Simulation summary

r2SCAN gives the Cu-Ag-In compound Cu2AgIn (F-43m) a V/N of 15.5 Å³/atom.
PET-OMat-S (machine-learned potential) gives the Mg-Y-Ni-Ag compound MgY2NiAg (Cmmm) (+4.5% equibiaxial strain in (100)) a V/N of 23.6 Å³/atom.
PET-OMAD-S (machine-learned potential) gives Na2ZrMoO6 (sodium zirconium molybdenum oxide) (R3) a V/N of 12.1 Å³/atom.
PBEsol gives CdPbSSe (R3m) (+1.5% equibiaxial strain in (11-20)) a V/N of 24.2 Å³/atom.
r2SCAN predicts that BaPd2P2 (barium palladium phosphide) (P4/mmm) has a V/N of 21.1 Å³/atom.
rev-vdW-DF2 gives SnGe3Se2Te2 (Pm) (-1.5% equibiaxial strain in (001)) a V/N of 26.4 Å³/atom.
PBE gives MnSnAs (Fddd) a V/N of 18.1 Å³/atom.
MACE-MPA-0 (machine-learned potential) predicts that the Hf-Nb compound Hf2Nb (P-3m1) (2 GPa) has a V/N of 20.8 Å³/atom.